With r2SCAN-L, we obtain for the (0001) surface of Ga3Bi [P63/mmc] (11.5 Å film) (remark: doubtful: it includes the strain energy of another functional's geometry) a surface energy γ of 0.35 J/m^2.
With evGW0@PBEsol, we obtain for a neutral gallium antisite on the indium site (Ga_In) in InGaAlSb3 [Cm, no. 8] (36-atom simulation cell) a calculated largest Eg near the Fermi energy of 0.845 eV and a calculated electronic gap between occupied and empty levels of 0.845 eV.
With r2SCAN+D3(BJ)-ATM, we obtain for a chlorine dopant on a selenium site (Cl_Se) (site 2 of 10) in a sheet of Hf3ZrTiSe10 (site fraction 1/20) a substitutional energy of -0.76 eV.
Calculations on a neutral cesium vacancy (V_Cs) (next to 1 H) in Cs4TeHI [I4mm, no. 107] (35-atom simulation cell) with PBEsol (remark: doubtful) yield a net spin magnetization integrated over the cell of 0.494 Bohr magnetons and a highest spin moment of any atom of 0.116 Bohr magnetons.
With HSE06+D3(BJ), we obtain for Ru substituting for Ta (site 2 of 2) in 4Hb-TaSe2 [P63/mmc] (1 in 12) a density of electronic states g(E) within roughly 0.4 eV on either side of the Fermi level of 0.311 states/eV per atom.
With N12, we obtain for a neutral germanium antisite on the silver site (Ge_Ag) in CaAg2GeF8 [Cmmm, no. 65] (24-atom simulation cell) (remark: doubtful: the moment doesn't fit the electron count, so bands are partly filled on this k-mesh) a net spin magnetization integrated over the cell of 0.505 Bohr magnetons and a highest spin moment of any atom of 0.163 Bohr magnetons.
With HSE06, we obtain for the (11-20) surface of NaZrS2 [R-3m] (9.1 Å film) a calculated bandgap of 0.00 eV.
Calculations on a V5Ir(100) slab [Cmmm, no. 65] (6.4-Å-thick slab) with PBEsol yield a surface energy γ of 3.02 J/m^2.